DFT results

At the r²SCAN level, Na5Li3Ti2S8 in C2/c shows a modulus of rigidity of 17.4 GPa, a modulus of elasticity of 44.2 GPa, a Poisson's ratio ν of 0.27, a ρ of 2.17 g/cm3, a bulk modulus B of 31.6 GPa and an elastic anisotropy index Aᵁ of 0.30.
At the r²SCAN level, Fe₃Rh in Immm shows a reflectance dip wavelength of 420 nm and a dip reflectivity R_dip of 52 %.
According to r2SCAN+rVV10, Rb₂KH₃ in Immm has a ⟨q_Bader⟩(Rb) of 0.77 e, a ⟨q_Bader⟩(K) of 0.79 e and a ⟨q_Bader⟩(H) of -0.77 e.
At the r2SCAN+rVV10 shifted to the HSE06 gap level, InSnBr₂F in P2₁/m shows an E_onset (direct absorption, α = 1/μm) of 2.91 eV, a computed offset of the absorption onset above the band gap of 0.16 eV, an E_onset (direct absorption, α = 10/μm) of 3.37 eV, an absorption coefficient at 589 nm from direct transitions of 0.00 per μm and a theoretical maximum power conversion efficiency of a 0.5 μm thick solar cell from direct absorption of 5.3 %.
At the r2SCAN+rVV10 level, Rb₃Y₂ThS₆ in C2/m shows an avg. Bader vol. (Rb) of 27.1 Å³, an avg. Bader vol. (Y) of 15.1 Å³, an avg. Bader vol. (Th) of 21.6 Å³ and an avg. Bader vol. (S) of 32.5 Å³.
At the r²SCAN level, TiGaAl in Cmcm shows a first-neighbor distance r(Al–Al) of 2.68 Å and a closest Ti–Ga contact distance of 2.68 Å.
At the r²SCAN level, Sc₃Sb₂P in Fddd shows a main component Vzz of the EFG tensor at P of 0.44 ×10²¹ V/m² and a ηQ(P) of 0.63.
According to HSE06, C₁₈H₁₃NO in C2/c has a computed minimum vertical gap between the valence and conduction bands of 3.34 eV and a computed band gap with SOC of 3.32 eV.